Co5Al2Te3 (cobalt aluminum telluride) [P4/mmm, no. 123] was studied in r²SCAN+rVV10 (remark: the magnetic order is undecided), where its magnetic moment equals 0.0 Bohr magnetons per atom.

Within r2SCAN meta-GGA, Ba2AgC [P-1] (remark: the magnetic order is undecided) is found to have a magnetic moment of 0.0 Bohr magnetons per atom.

Within HSE06 hybrid DFT, NaBe2BC2 [Pnma, no. 62] is found to have a theoretical minimum direct band gap of 2.35 eV.

Within r²SCAN+U, Ti2WO6 (titanium tungsten oxide) [Pnnm, no. 58] is found to have a ρ_calc of 6.38 g/cm³ and a ΔE vs. competing phases of 10 meV atom⁻¹.

AlSnAsO4 [Pbam, no. 55] was studied in r²SCAN+rVV10, where its ρ_calc equals 5.18 g/cm³, its ΔE vs. competing phases equals 105 meV atom⁻¹ and its atomization energy per atom equals 5.19 eV per atom.

NiFe2Cl6 (nickel iron chloride) [C2, no. 5] was studied in r²SCAN+U+rVV10, where its ρ_calc equals 3.35 g/cm³ and its ΔE vs. competing phases equals 2 meV atom⁻¹.

Within r2SCAN meta-GGA, SrAu5Al2As (strontium gold aluminum arsenide) [R3m, no. 160] is found to have a formation energy of -0.5 eV per atom.

SnSiO4 [P2, no. 3] was studied in r²SCAN+rVV10, where its formation energy equals -2.4 eV per atom.

Within r²SCAN+rVV10, ScIn3S6 (scandium indium sulfide) [Pm, no. 6] is found to have a theoretical minimum direct band gap of 1.70 eV.

Ba2Sr2BiSbTe [P2_12_12_1, no. 19] (light: sun, lifetime: 1, gap: HSE06, bands: semilocal) was studied in AMSET (on r²SCAN's bands), where its μe in the photovoltaic cell equals 6.2 cm²/(V s) and its hole mobility (μh) of the cell's absorber equals 38.1 cm²/(V s).

Within r2SCAN meta-GGA, Cu2VO5 (copper vanadium oxide) [P-1, no. 2] is found to have a largest atomic magnetic moment of 0.57 μ_B, a magnetisation μ0M of 0.00 T and an energy gain of the FM state over the most stable alternative spin configuration of -20 meV per magnetic atom.

Within r2SCAN meta-GGA, SrSn2Sb2As2 [R-3m] is found to have an elastic shear modulus of 31 GPa and an elastic modulus of 75 GPa.

BiSb2S5 [C2/m, no. 12] was studied in r²SCAN+rVV10, where its formation energy equals -0.3 eV per atom.

Within r2SCAN meta-GGA, ZnTi2Te4 (zinc titanium telluride) [Fd-3m, no. 227] is found to have a cell volume per atom of 28 Å³ per atom.

Within r2SCAN meta-GGA, Ce2MnN3 (cerium manganese nitride) [Immm, no. 71] is found to have an elastic shear modulus of 105 GPa and an elastic modulus of 258 GPa.

Y8TiB12CO2 [P-3m1] was studied in r2SCAN meta-GGA, where its magnetic moment equals 0.0 Bohr magnetons per atom.

Within r2SCAN meta-GGA, TaCrC (tantalum chromium carbide) [P4/nmm, no. 129] is found to have a largest atomic magnetic moment of 1.86 μ_B, a magnetisation μ0M of 0.00 T, a magnitude of the spin polarization at the Fermi level of 0.00 % and an energy gain of the FM state over the most stable alternative spin configuration of -169 meV per magnetic atom.

Within r²SCAN+U+rVV10, BiCoGeO5 [P-1, no. 2] is found to have a cell volume per atom of 13 Å³ per atom.

YBiOS2 [P4/nmm] was studied in HSE06 with spin-orbit coupling, where its difference between the direct and fundamental band gaps (HSE06+SOC) equals 0.00 eV and its spin–orbit lowering of the HSE06 gap Eg equals 0.61 eV.

In3AsS6 [Cm, no. 8] was studied in r²SCAN+rVV10, where its magnetic moment equals 0.0 Bohr magnetons per atom.

Within HSE06 hybrid DFT, cryolite-type sodium hexafluoronickelate(III) is found to have a theoretical Eg of 3.2 eV.

Nb4Si (niobium silicide) [C2/m, no. 12] was studied in r2SCAN meta-GGA, where its cell volume per atom equals 17 Å³ per atom.

Within r2SCAN meta-GGA, ZrTi2Ni3As (zirconium titanium nickel arsenide) [Pmm2, no. 25] is found to have a cell volume per atom of 14 Å³ per atom.

Within r2SCAN meta-GGA, ScRu3Au [Pbcm] is found to have a formation energy of -0.3 eV per atom.